Calculated properties

| compound | symmetry | case | functional | remark | result |
|---|---|---|---|---|---|
| gas-phase dissociation NHMe → CH3 + NH | - | parent molecule: methylaminyl radical | ωB97M-V//ωB97X-D3(BJ) | not checked against measurements | BDE(0 K) 3.35 eV |
| amorphous InGaZnO4 (cooled at 3 K/ps) | - | O atom (bonded to 2 Ga and 1 Zn; 2.92 Å from the defect) at an O vacancy holding two H (charge +2; as one H on metal and a hydroxyl; the missing O was bonded to 2 In, 1 Ga and 1 Zn; nearest metals Ga at 1.9 Å, Zn at 2.1 Å, In at 2.3 Å, In at 2.5 Å and Zn at 3.3 Å) | DFT-r2SCAN | such values missed their lab check; a learned potential made the glass | ¹⁷O quadrupolar coupling constant C_Q 5.36 MHz; electric-field-gradient (EFG) asymmetry η 0.63 |
| ZrO2 (zirconia) | Pca21, orthorhombic | Sr_Zr center | DFT-r2SCAN | - | shortest Sr–O bond length, q = 0 2.25 Å; Sr displacement from the ideal lattice site, charge state 0 0.08 Å; shortest Sr–O bond length, q = -1 2.31 Å; Sr displacement from the ideal lattice site, charge state -1 0.14 Å |
| the reaction TiI4* + Si* → TiI3* + SiI* on Si-terminated TiSi(210) (axes b < c < a) | - | - | harmonic transition-state theory on r2SCAN+rVV10//rev-vdW-DF2 | the same calculation in rev-vdW-DF2 missed its lab check on barriers | log10 of the forward rate coefficient in s⁻¹ per surface site at 200 °C, for unit coverages of the reactants 9.2; log10 of the forward rate coefficient in s⁻¹ per surface site at 300 °C, for unit coverages of the reactants 9.7; log10 of the forward rate coefficient in s⁻¹ per surface site at 400 °C, for unit coverages of the reactants 10.1; log10 of the reverse rate constant in s⁻¹ at 300 °C, per site at unit coverages 9.7 |
| SiO2(101) (α-cristobalite, 4.9 single Si-OH/nm²) | - | ordered monolayer of the silanetriol C12H12O3Si (O-H* + R-Si(OH)3 → O-Si(OH)2R* + H2O, R = biphenyl-4-yl), Γ = 2.45 molecules nm⁻², 1/cell | rev-vdW-DF2 | the silanes aren't cross-linked | mean number of surface anchoring bonds 1 per molecule; bond distance between the adsorbate Si and the surface O 1.62 Å |
| neutral Y atom interacting with a neutral Nb atom in vacuum | - | lowest-lying state found, classical elastic scattering, repulsive part of the interaction, vs. relative kinetic energy | scalar-relativistic LDA | not checked against measurements | momentum transfer cross-section σmt at a collision energy of 100 eV 4.70 Å²; momentum transfer cross-section σmt at a collision energy of 300 eV 3.05 Å²; momentum transfer cross-section σmt at a collision energy of 1000 eV 1.67 Å²; momentum transfer cross-section σmt at a collision energy of 3000 eV 0.865 Å² |
| the gas-phase dissociative electron attachment e⁻ + OsBr3 → OsBr2 + Br⁻ | - | - | CCSD(T)//ωB97X-D3(BJ) | not checked against measurements | thermodynamic threshold (T = 0 K) -0.77 eV |
| MoOI4 bound to the silicon-terminated (10-11) face of hexagonal-phase MoSi2 | - | - | rev-vdW-DF2 | - | nearest surface Si distance from adsorbate Mo 2.52 Å; shortest Mo(adsorbate)–Mo(surface) bond length 3.16 Å; nearest surface Si distance from adsorbate I 2.68 Å; nearest surface Mo distance from adsorbate I 2.91 Å; nearest surface Si distance from adsorbate O 1.74 Å; d_max(Mo-I) within the adsorbate 2.95 Å |
| otherwise H-covered Si(110) | - | band of the bend of GeH bonded to two Ge (one mode per cell) at the reacting site after the step GeH3* → GeH* + H2(g) (at two bonded surface atoms (Ge-GeH3 and Ge-H)), 1.3 nm² cell | DFT-PBEsol | not checked against measurements; the product may have lower forms; rough, from few k-points | in-plane infrared intensity Ix + Iy per cell 250 km/mol |
| amorphous Ga2O3 | - | O atom (bonded to 3 Ga at 1.83 to 1.85 Å), defect-free, quenched sample 3 | LAK on r2SCAN geometries | such values missed their lab check; a learned potential made the glass | ¹⁷O quadrupolar coupling constant C_Q 4.78 MHz |
| indium gallium oxide (amorphous, 1 In per 5 Ga) | - | Ga atom (bonded to 4 O; 3.26 Å from the defect) at an O vacancy holding one H (charge -1; as H on metal; the missing O was bonded to 1 In and 3 Ga; nearest metals Ga at 1.5 Å, Ga at 2.1 Å, Ga at 2.1 Å, In at 2.3 Å and In at 3.5 Å) | DFT-r2SCAN | such values missed their lab check; a learned potential made the glass; metals trap two of the electrons, and in HSE06 such forms are almost never as stable as charge +1 | ⁷¹Ga quadrupolar coupling constant C_Q 20.7 MHz; electric-field-gradient (EFG) asymmetry η 0.68 |
| interstitial H in a non-crystalline In-Ga-Zn mixed oxide (In:Ga:Zn = 5:1:6 by moles of metal) | - | mean over 5 sites with 3 In around the hydroxyl's O | DFT-HSE06 | a learned potential made the glass; not checked against measurements | minimum one-hop energy barrier, proton to another O atom, q = +1 0.45 eV |
| tetragonal BaTiO3(001) film (space group P4mm) between two short-circuited RuO2-terminated SrRuO3(001) electrodes | - | film: 17 cation layers, termination: BaO, biaxial strain: -3%, electrodes: SrRuO3 (cubic perovskite) strained to the film, model: abrupt single-domain | PBEsol on r2SCAN+rVV10 geometries | not checked against measurements; sensitive to the k-mesh; sensitive to spin; carriers spilled into the film in r2SCAN+rVV10, so barriers and fields reflect a pinned band edge, not the interface | internal electric field along the film normal (positive along the polarization) -3.7 MV/cm |
| H2O on clean diamond(100) with an (2×1) reconstruction of unbuckled dimers | - | molecularly adsorbed at 0.99 per nm² | RPA@PBEsol//r2SCAN+rVV10 | this method missed its lab check; at best metastable, as a reacted form is lower in r2SCAN+rVV10 | ΔE_ads (negative means binding) -0.15 eV |
| monoclinic (P21/c) HfO2 with Ta on 12.5% of cation sites and N on 6.25% of anion sites | - | fully relaxed, single Hf28Ta4O60N4 SQS | r2SCAN+rVV10 | not checked against measurements | orientationally averaged ε∞ 4.92 |
| PFO on the (111) surface of iridium | - | - | RPBE//rev-vdW-DF2 | the same calculation in rev-vdW-DF2 missed its lab check | ΔEf [H2O(g)/PH3(g)/HF(g)/H2(g) reference] -1.65 eV |